Calculated properties

Formula	Space group	experiment	Theory	a-axis length [angstrom]	Lattice parameter c [angstrom]	Density [g/cm^3]	Mean distance to the closest neighbouring atom [angstrom]
delafossite CuRhO2	R-3m	a = 3.075, c = 17.165 Å (CsCl2I type)	r2SCAN meta-GGA	3.089	17.07	7.008	1.887